DFT results

compound  symmetry  system  functional  remark  result
surface decomposition of AlCl3I* to AlCl3* + I* on the Al termination of Al3Ta(110)  -  -  RPBE//rev-vdW-DF2  -  forward activation barrier from the adsorbed reactant 0.66 eV
adsorbate-free amorphous Al2O3  -  reaction HfCl4 → HfCl3* + Cl* (dissociative adsorption), slab area 1.11 nm² per cell  RPBE//r2SCAN+rVV10  r2SCAN+rVV10 missed its lab check on barriers; one patch of a glass that a learned potential made  activation energy from the adsorbed state 0.14 eV; transition-state energy relative to the separated reactants -1.42 eV; activation energy of the backward reaction 0.23 eV
O diffusion along the (10-13)[1-210] symmetric tilt grain boundary in hcp Ru  -  -  RPBE  the same calculation in r2SCAN missed its lab check  ΔE_seg (reference: most stable solute site in bulk Ru, negative = segregation favored) -0.97 eV
amorphous 3:2:1 indium-gallium-zinc oxide  -  O atom (bonded to 1 In and 2 Ga; 3.34 Å from the defect) at an O vacancy holding one H (charge -1; as H on metal; the missing O was bonded to 2 In and 2 Ga; nearest metals Ga at 2.0 Å, In at 2.1 Å, In at 2.2 Å, Ga at 2.2 Å and In at 3.5 Å)  HSE06 on r2SCAN geometries  such values missed their lab check; a learned potential made the glass; metals trap two of the electrons, and in HSE06 such forms are almost never as stable as charge +1  oxygen-17 quadrupolar coupling C_Q 3.50 MHz
P4mm PbTiO3(001) ferroelectric capacitor with SrO-terminated SrRuO3(001) top and bottom electrodes in short circuit  -  abrupt interfaces, cubic-phase perovskite SrRuO3 strained to match a single-domain, TiO2-terminated film of 25 cation planes  LDA on r2SCAN+rVV10 geometries  not checked against measurements; sensitive to spin; carriers spilled into the film in r2SCAN+rVV10, so barriers and fields reflect a pinned band edge, not the interface  out-of-plane electric field Ez inside the film (negative if antiparallel to P) -3.3 MV/cm
anatase TiO2:Sn (1 Sn_Ti per 8 f.u.)  -  (001) epilayer, biaxial strain -2%, SG P-42m, parent anatase axes, a ≤ b  r2SCAN+rVV10  not checked against measurements; its symmetry isn't settled  lattice constant a 3.716 Å; lattice constant b 3.716 Å; lattice constant c 9.999 Å; cell volume divided by the number of formula units 34.52 Å^3
gas-phase dissociative electron attachment e⁻ + GaMe2(NH2) → GaMe(NH2) + CH3⁻  -  -  PBE0-D3(BJ)//ωB97X-D3(BJ)  not checked against measurements  thermochemical reaction threshold ΔE(0 K) 3.25 eV
amorphous 3:1:1 indium-gallium-zinc oxide  -  O atom (bonded to 4 In at 2.12 to 2.38 Å), quenched sample no. 3, free of defects  LAK on r2SCAN geometries  such values missed their lab check; a learned potential made the glass  oxygen-17 quadrupolar coupling C_Q 2.81 MHz
amorphous Ga-Zn oxide (Ga:Zn = 1:1)  -  O atom (bonded to 1 Ga and 2 Zn; 2.76 Å from the defect) at an O vacancy holding one H (charge -1; as H on metal; the missing O was bonded to 2 Ga and 2 Zn; nearest metals Ga at 1.5 Å, Ga at 1.6 Å, Zn at 1.9 Å, Zn at 2.4 Å and Zn at 2.9 Å)  HSE06 on r2SCAN geometries  such values missed their lab check; a learned potential made the glass; metals trap two of the electrons, and in HSE06 such forms are almost never as stable as charge +1  oxygen-17 quadrupolar coupling C_Q 5.60 MHz
Si-I  -  W interstitial, charge +1, spin 1/2, about C3v symmetry, nucleus: Si with 4 Si at 2.36 to 2.47 Å and 1 W at 2.73 Å, 2.73 Å from the atom with the most spin, mean of 3 alike  PBEsol on HSE06 geometries  sensitive to the k-mesh  Voronoi atomic spin population ρ 0.039 electrons
WSi2  I4/mmm, tetragonal  N atoms randomly occupying interstitial sites, 3.2 for every 100 atomic sites of the perfect crystal  LDA on PBEsol geometries  -  N(EF) 0.13 states/(eV atom)
hydrogenated amorphous silicon carbonitride (SiCN:H) with 39% H (modelled as Si36N22C28H54)  -  one H2O molecule, at one cell's bottleneck, centred 1.24 Å from the nearest atom of the undisturbed glass, closest contact H to N 1.76 Å  transition-state theory on r2SCAN+rVV10  not checked against measurements; the glass is a bond-switching model; for the intact gas, which may also react with the glass; uncertain by an order of magnitude or more; a real film may be far more permeable  log10 of that cell's dilute-gas permeability in mol/(m s Pa) at 200 °C -24.7; log10 of that cell's dilute-gas permeability in mol/(m s Pa) at 400 °C -21.9
(101) surface of α-cristobalite SiO2 with 4.9 Q³ silanols/nm²  -  band of the Hf-O stretch of OH bonded to Hf (mixed with the motion of the slab's own bonds; the highest in wavenumber of 3 such; one mode per cell) at the reacting site before the step Hf-O-H* + HfCl4 → Hf-O-HfCl3* + HCl (earlier: HfCl4 binds at O-H and loses Cl as HCl, then H2O replaces the grafted group's Cl with OH, releasing HCl (three times)), supercell cross-section 1.6 nm²  rev-vdW-DF2  not checked against measurements; less sure, as it couples to atoms that were held  IIR per cell (E ⊥ surface) 7.9 km/mol
amorphous 2:2:1 indium-gallium-zinc oxide  -  Ga atom (bonded to 4 O; 3.98 Å from the defect) at interstitial H (charge +1; as a hydroxyl; nearest metals Ga at 2.4 Å, In at 2.5 Å, Zn at 2.8 Å, Ga at 2.9 Å and In at 3.4 Å)  HSE06 on r2SCAN geometries  such values missed their lab check; a learned potential made the glass  gallium-71 quadrupolar coupling C_Q -19.7 MHz
second intermediate in the aqueous cleavage of the Si-N bond of SiF-NH at a corner of the cage Si4(NH)6, whose other corners bear H (a cluster model of silicon nitride) by F⁻  -  3 further explicit waters, etchant at 1 mol/L, associative path; at this point: adduct  B3LYP-D4/C-PCM  -  distance between the central Si and the leaving N 2.030 Å
amorphous InGaZnO4 cooled from the melt at 3 K/ps  -  In atom (bonded to 6 O; to 5 O without the defect; 2.60 Å from the defect) at an O vacancy holding two H (charge +2; as one H on metal and a hydroxyl; the missing O was bonded to 2 In and 1 Ga; nearest metals Ga at 1.9 Å, In at 2.0 Å, In at 2.3 Å, Ga at 3.3 Å and Zn at 3.6 Å)  r²SCAN  not checked against measurements; a learned potential made the glass; without the cell's charged background, about 0.2 eV higher per unit of positive charge; with the core hole its sign may differ  initial-state In 1s core-level binding energy shift relative to the In average in the defect-free film 0.13 eV; initial-state In 1s core-level shift (CLS) from the same atom's binding energy in the pristine structure 0.37 eV
HfZrO4  Pc  Si on Hf's site next to a vacancy of Zr, polar orthorhombic phase, Hf and Zr in alternate (001) planes, charge -4, C1 symmetry, local vibrational mode: the highest of 4, mainly a stretch of O-Si  PBEsol at r2SCAN's lattice  its lab check passed, but had no case like this  harmonic frequency ω 1025 1/cm
[IrCl3(H2O)3]+ in aqueous media  -  S = 1/2 state in an octahedral environment  B3LYP-D4/C-PCM with no outer waters  -  maximum harmonic vibrational wavenumber 3756 1/cm
COH* dissociation to CO* + H* on the CoSi2(110) surface exposing both Co and Si  -  -  optB88-vdW//rev-vdW-DF2  the same calculation in rev-vdW-DF2 missed its lab check  forward activation barrier from the adsorbed reactant 0.69 eV
single Si vacancy at the mixed Pd/Si-terminated Pd2Si(11-21) surface (Fe2P type)  -  topmost atoms moved to the most favorable positions found, as-cut periodicity retained  PBEsol + transition-state theory with r2SCAN vibrations  the same calculation in r2SCAN missed its lab check on pure metals' adatoms; the vibrations may not be converged with the k-points; may depend on the cell's size; may not be converged with the cell's size; the crystal distorts easily, so it may depend on the cell; may be far off, as the crystal is nearly unstable  base-10 logarithm of the defect diffusion coefficient (cm²/s) across [11-2] at 300 °C -16.7; log10 of the surface diffusion coefficient for mass transport times layer thickness, δD_s in cm³/s, at 100 °C across [11-2] for the stoichiometric crystal -45.7; log10 of the surface diffusion coefficient for mass transport times layer thickness, δD_s in cm³/s, at 300 °C across [11-2] for the stoichiometric crystal -32.9; log10 of the surface diffusion coefficient for mass transport times layer thickness, δD_s in cm³/s, at 400 °C across [11-2] for the stoichiometric crystal -29.4
gaseous SbH2(SH)  -  name: dihydrido(sulfanyl)antimony  ωB97X-D3(BJ)  -  Hirshfeld charge of the antimony atom 0.23 e; Hirshfeld charge of each terminal hydrogen attached directly to the central antimony -0.05 e; Hirshfeld (stockholder) charge of the sulphanyl (SH) ligand -0.12 e
clean W(110) surface  -  W atom (in Cl3W; bonded to 3 Cl, and to 3 W of the surface) of reacted WCl5 (split into Cl3W (on W) and 2 × Cl (on W)), adsorption density 0.88 nm⁻²  RPBE ΔSCF on r2SCAN+rVV10 geometries  not checked against measurements; other products may be lower; less sure for a transition metal in a compound  tungsten 4f7/2 core-electron binding energy shift (ΔCEBE) from W bonded to 6 F in gaseous WF6, after addition of the work function of the surface without adsorbate -9.10 eV
glassy Ta2O5  -  one N2 molecule, diffusion bottleneck of a single cell, in an Ta5O5 ring, centered 1.86 Å from the closest atom of the guest-free glass, closest contact d(N–O) = 2.59 Å  r2SCAN on r2SCAN+rVV10 geometries  not checked against measurements; a learned potential made the glass  bottleneck energy of the easiest permeation path through the glass, relative to the permeant in vacuum 1.63 eV; overall diffusion barrier along the optimal minimum-energy path (MEP) through the glass, referenced to the lowest-energy site 1.40 eV
single-layer SnS with the SnS structure  -  in a form with no polar shift, on the polar form's lattice  PBEsol  not checked against measurements  total energy minus that of the polar form 2.20 meV per 4-atom cell
gaseous SiEtF2  -  name: ethyldifluorosilicon  binary-encounter-Bethe (BEB) theory on Hartree-Fock orbitals with an ωB97M-V threshold  not checked against measurements  σ_ion (total, electron impact, 70 eV) 9.42 Å²; σ_ion (total, electron impact, 100 eV) 9.50 Å²; σ_ion (total, electron impact, 200 eV) 7.95 Å²; σ_ion (total, electron impact, 500 eV) 4.88 Å²; σ_ion (total, electron impact, 1000 eV) 3.02 Å²
the gas-phase dissociation Si(nPr)F3 → Si(nPr)F2 + F  -  -  ωB97M-V//ωB97X-D3(BJ)  not checked against measurements  BDE(0 K) 7.07 eV
zinc-blende GaAs  F-43m, cubic  Br dopant on an As site, charge state +2  HSE06  -  onsite force constant Φii of the bromine atom along any direction 2.7 eV/Å²
non-crystalline In2O3  -  In atom (with a share of the trapped electrons; neighbours O at 2.05, 2.07 and 2.29 Å; nearest metal In at 2.87 Å; 1.62 Å from the defect) at an O vacancy (charge 0; the missing O was bonded to 4 In; nearest metals In at 1.6 Å, In at 1.8 Å, In at 2.2 Å, In at 2.5 Å and In at 3.6 Å)  r²SCAN  not checked against measurements; a learned potential made the glass; with the core hole its sign may differ  initial-state In 1s core-level binding energy shift relative to the In average in the defect-free film 0.29 eV; initial-state In 1s core-level shift (CLS) from the same atom's binding energy in the pristine structure 0.33 eV
(0001)-oriented β-Si3N4 with 6.0 NH2 and 6.0 NH surface species per nm²  -  band of the symmetric C-H stretch of CH3 bonded to C (3 modes per cell) at the reacting site after the step N-H* + Hf(NEtMe)4 → N-Hf(NEtMe)3* + HNEtMe, supercell cross-section 1.5 nm²  r2SCAN+rVV10  such values missed their lab check in r2SCAN+rVV10; the product may have lower forms  intensity-weighted mean harmonic frequency 3007 1/cm; Morse estimate of the anharmonic vibrational wave number 2878 1/cm; harmonic frequency of the deuterated isotopologue (D replacing H) 2161 1/cm
surface step N2H4* + Br* → NH2NH* + HBr* on the (110) face of molybdenum  -  -  rev-vdW-DF2  not checked against measurements  energy change of the surface reaction, each species adsorbed on its own 1.31 eV
the gas-phase dissociative electron attachment e⁻ + SeH(OMe) → SeH⁻ + OCH3  -  -  ωB97M-V//ωB97X-D3(BJ)  not checked against measurements  thermochemical reaction threshold ΔE(0 K) -0.01 eV
the reaction CH3I* → CH3* + I* on Al/Ir-terminated IrAl(110)  -  -  harmonic transition-state theory on RPBE//rev-vdW-DF2  -  log10 k_fwd (s⁻¹) at 200 °C 3.0; log10 k_fwd (s⁻¹) at 300 °C 4.8; log10 k_fwd (s⁻¹) at 400 °C 6.0; log10 of the reverse rate constant in s⁻¹ at 300 °C, per site at unit coverages -4.1; log10 of the reaction probability per incident gas molecule at 300 °C -8.7